DFT results

Q: What does r2SCAN+rVV10 give for the etch step *Al + *F → AlF(g) (the Al is an adatom, and takes F from the terrace) on Al(111) with 0.9×10¹⁴ cm⁻² F adsorbed on the terrace (periodic surface cell, 1.10 nm² in area)?
A: The Al-F separation at the saddle point (bond formed in the reaction) is 2.70 angstrom and the lower-bound estimate of the imaginary harmonic frequency at the transition state is 93 1/cm.

Task: estimate the r2SCAN+rVV10 result for the etch step *AlCl + *OH + HF(g) + HF(g) → *AlCl-F + HF(g) + H2O(g) (HF turning OH into H2O, with a second HF as the proton's relay) on surface-chlorinated α-Al$_2$O$_3$(0001) with terminal Cl and bridging OH coverages of 5.1 and 5.1 nm⁻², respectively (simulation box with 1.37 nm² in-plane area).
Answer: Al-F distance at the transition state (a bond that the reaction forms) 1.85 Å, F-H distance at the transition state (a bond that the reaction forms) 1.11 Å, O-H distance at the transition state (a bond that the reaction forms) 1.13 Å, F-H distance at the transition state (a bond that the reaction breaks, shorter of two) 1.18 Å, F-H distance at the transition state (a bond that the reaction breaks, longer of two) 1.23 Å and O-Al distance at the transition state (a bond that the reaction breaks, shortest of 3) 1.93 Å